Simulation summary

Hg$_{3}$Zn$_{2}$SeTe$_{4}$ [Imm2], neutral Zn-site vacancy (next to 4 Te), supercell of 30 atoms; DFT-r2SCAN; mean outward shift of the defect site's first shell of neighbours -0.164 Å; largest shift of a host atom 0.198 Å
NbWTe₄, 2D form; PET-MAD-S 1.6 (machine-learned potential) (remark: doubtful: the cell and its end members may not have kept one structure); energy of mixing from WTe2 and NbTe2 as such sheets -14.97 meV/atom
Heusler FeCo$_{2}$Ge [Fm$\bar{3}$m]; BLYP (remark: doubtful); spin polarisation near the Fermi level -67.14 %
Ga$_{2}$GeO$_{5}$ [Pnnm]; PBEsol+D3(BJ); computed widest gap near the Fermi level 2.598 eV; computed gap between filled and empty levels 2.598 eV
HgTeSe$_{2}$ [C2/m], nanosheet, 2-layer stack; DFT (LDA); ionization potential 5.05 eV
Hg$_{5}$Se$_{2}$Te$_{3}$(100) surface [I$\bar{4}$m2], 4.5 Å slab; DFT-r2SCAN; electron affinity 4.03 eV
In$_{2}$Ga$_{3}$As$_{2}$Sb$_{3}$(100) surface [Imm2], 8.6 Å slab; TASK; computed band gap 1.07 eV
La$_{4}$RhPtTe$_{2}$ [P2/m], neutral La-site vacancy (next to 2 Pt, 1 Rh and 3 Te), supercell of 32 atoms; r²SCAN+SOC; density of states within about 0.4 eV of the Fermi level 0.589 states/eV per atom